- amorphous In-Ga-Zn-O (In:Ga:Zn = 1:3:6), Zn atom (bonded to 4 O; 3.70 Å from the defect) at an O vacancy (charge +2; the missing O was bonded to 1 Ga and 2 Zn; nearest metals Zn at 1.9 Å, Ga at 2.4 Å, Zn at 2.5 Å, Ga at 2.8 Å and Zn at 3.6 Å): DFT (r2SCAN) (remark: not checked against measurements; a learned potential made the glass; without the cell's charged background, about 0.2 eV higher per unit of positive charge; with the core hole its sign may differ) initial-state Zn 1s binding-energy shift (relative to its element's mean in the defect-free film) 0.13 eV, initial-state Zn 1s binding-energy shift (relative to the same atom without the defect) -0.36 eV
- InGaZnO₄ with an amorphous structure, Zn atom (bonded to 4 O; 2.34 Å from the defect) at interstitial H (charge +1; as a hydroxyl; nearest metals Zn at 2.3 Å, In at 2.5 Å, Zn at 2.6 Å, Ga at 2.6 Å and Zn at 2.8 Å): DFT (r2SCAN) (remark: not checked against measurements; a learned potential made the glass; without the cell's charged background, about 0.2 eV higher per unit of positive charge; with the core hole its sign may differ) initial-state Zn 1s binding-energy shift (relative to its element's mean in the defect-free film) 0.32 eV, initial-state Zn 1s binding-energy shift (relative to the same atom without the defect) 0.22 eV
- amorphous In-Ga-Zn-O (In:Ga:Zn = 2:1:1), Zn atom (bonded to 5 O; to 4 O without the defect; 3.40 Å from the defect) at an O vacancy (charge +2; the missing O was bonded to 2 In and 1 Zn; nearest metals In at 2.2 Å, Zn at 2.4 Å, In at 2.4 Å, In at 3.1 Å and Zn at 3.2 Å): DFT (r2SCAN) (remark: not checked against measurements; a learned potential made the glass; without the cell's charged background, about 0.2 eV higher per unit of positive charge; with the core hole its sign may differ) initial-state Zn 1s binding-energy shift (relative to its element's mean in the defect-free film) 0.40 eV, initial-state Zn 1s binding-energy shift (relative to the same atom without the defect) 0.04 eV
- In-Zn-O in the amorphous phase (In:Zn at. ratio 1:5), Zn atom (bonded to 5 O; to 4 O without the defect; 3.23 Å from the defect) at an O vacancy (charge +2; the missing O was bonded to 3 In; nearest metals In at 2.1 Å, In at 2.3 Å, In at 2.9 Å, Zn at 2.9 Å and Zn at 3.1 Å): DFT (r2SCAN) (remark: not checked against measurements; a learned potential made the glass; includes a lasting rearrangement of the glass; without the cell's charged background, about 0.2 eV higher per unit of positive charge; with the core hole its sign may differ) initial-state Zn 1s binding-energy shift (relative to its element's mean in the defect-free film) -0.27 eV, initial-state Zn 1s binding-energy shift (relative to the same atom without the defect) -0.38 eV